DFT results

compound; space group; case; method; holes' deformation potential [eV]
Ag2HgP8; P21/c; temperature: 300, bands: hse06, carriers: holes, doping: 19; strained cells' levels (r2SCAN, without spin-orbit coupling); 2.1
GaAl3Sb4; P-43m; -; strained cells' levels (r2SCAN, without spin-orbit coupling); 2.2
indium monoxide; I4/mmm; -; strained cells' levels (r2SCAN, without spin-orbit coupling); 3.3
InAlSb2; R3m; temperature: 600, bands: hse06, carriers: holes, doping: 19; strained cells' levels (r2SCAN, without spin-orbit coupling); 3.0
Sn5SeS4; Cmc21; temperature: 600, bands: hse06, carriers: holes, doping: 19; strained cells' levels (r2SCAN, without spin-orbit coupling); 2.3
LaY3Rh3PtSbTe3; R3m; temperature: 600, bands: hse06, carriers: holes, doping: 19; strained cells' levels (r2SCAN, without spin-orbit coupling); 2.0
YCdSbTe; P3m1; temperature: 900, bands: hse06, carriers: holes, doping: 19; strained cells' levels (r2SCAN, without spin-orbit coupling); 2.4
Ru2ZrSi; Fm-3m; temperature: 900, bands: hse06, carriers: holes, doping: 19; strained cells' levels (r2SCAN, without spin-orbit coupling); 2.7
MgSn4Te5; C2/m; temperature: 600, bands: hse06, carriers: holes, doping: 19; strained cells' levels (r2SCAN, without spin-orbit coupling); 3.7
Ba2AgAsTe; P63/mmc; temperature: 300, bands: hse06, carriers: holes, doping: 19; strained cells' levels (r2SCAN, without spin-orbit coupling); 2.7